Calculated properties

(111)-oriented B2 YCd surface (Pm-3m) | DFT (PBE) | work function: 3.3 eV